Calculated properties

formula, symmetry, system, functional, remark, result
B2 CoFe, -, "point defect V_Co×, 32-atom cell, Fe-rich", DFT-PBE, -, energy of formation 1.39 eV
L10 CoPt (110) surface, -, 11.3 Å film, DFT-PBEsol, -, specific surface energy 2.59 J/m2
Y₂ScInN₄ (yttrium scandium indium nitride), "Cm, #8", -, DFT-PBE, -, separation of the closest pair of atoms 2.247 Å
In₂Ga₂PAs₃ (11-20) surface, "R3m, #160", 10.2 Å film, DFT (LDA), -, specific surface energy 0.65 J/m2
Ga₂AlAs₂Sb (010) surface, "Imm2, #44", 8.3 Å film, HSEsol, -, VBM depth below vacuum 5.25 eV
fcc Co (110) surface, -, 16.2 Å film, DFT-PBE, -, mean nearest-neighbour distance 2.442 Å; slab thickness between the outermost nuclei 14.73 Å; separation of the closest pair of atoms 2.373 Å
HfTiSi4, Amm2, -, PET-OMAD-S (machine-learned potential), -, K0 133 GPa
Pb₂SeS, -, freestanding sheet, DFT (LDA), doubtful: it includes the strain energy of another functional's geometry, ΔE_mix vs. isostructural 2D PbSe and 2D PbS 10.17 meV/atom
ScTaO₄ (scandium tantalum oxide), "P-1, #2", "(010) slab, 10.2 Å film", DFT-HSE06, -, VBM depth below vacuum 4.57 eV
Na4O12IBr3, R3, -, MACE-MPA-0 (machine-learned potential), -, heat of formation -0.87 eV per atom
In₂CTe (11-20) surface, "R3m, #160", 8.0 Å film, DFT-PBE, -, mean nearest-neighbour distance 2.352 Å; slab thickness between the outermost nuclei 6.988 Å; separation of the closest pair of atoms 2.142 Å
Al₂AsSb (11-20) surface, "R3m, #160", 10.5 Å film, r2SCAN+rVV10, doubtful: it includes the strain energy of another functional's geometry, specific surface energy 0.78 J/m2
TaSi₂ (tantalum silicide), -, "(0001)-oriented slab, about 9 Å thick", optB86b-vdW, -, density of states within about 0.2 eV of the Fermi energy 0.736 states/eV per atom
In₂SbBi, -, "(11-20)-oriented slab, about 7 Å thick ({110} on the underlying cubic axes), with As for the outermost Bi", DFT-HSE06, -, "calculated direct gap Eg,dir 0.890 eV"
In2SeS, P63mc, -, PW91, -, hole effective mass mh* harmonically averaged over directions 0.193 m₀
Pb₂STe (010) surface, "C2/m, #12", 4.4 Å film, HSE06@PBE, -, "calculated direct gap Eg,dir 2.136 eV"